{"formula": "tetragonal Ru₄Mn₂ScHf₅", "sg": "I4/mmm", "xc": "vdW-DF2", "remark": "doubtful: it includes the strain energy of another functional's geometry", "mixing energy relative to Sc₃MnRu₂ and Hf₃MnRu₂ in the P4/mmm structure [meV/atom]": -8.162}